Calculated properties

We ran HSE06 (VASP, on a learned potential's structure, mesh: 2) on the Si⁰–Si²⁺–O pathway for silicon migration in model D of the Si(110)–SiO$_2$ interface (case 40: r_Si–Si = 2.34 Å, θ_Si–O–Si = 140°) strained by -0.1% and found that its ΔE$_f$ referenced to the same atom in the Si crystal is 3.71 eV.